Computed values

formula & case & theory & calculated electronic band gap [eV] \\
\hline
LiCaAs & (001) film, about 8 Å thick & DFT (PBEsol) & 0.77 \\